compound  symmetry  case  theory  theoretical band gap [eV]
Mg4Te3O  P-43m  -  r2SCAN meta-GGA  0.6
monoclinic Cd2Mg2STe3  Cm  -3.6% equibiaxial strain in (001)  DD-r2SCANH  2.5